r²SCAN+U run on Co2GeO3 (P-1) finished: per-atom electron population of the occupied O(2p) states = 5.1, band center ε_2p − E_VBM of occupied O states = -4.33 eV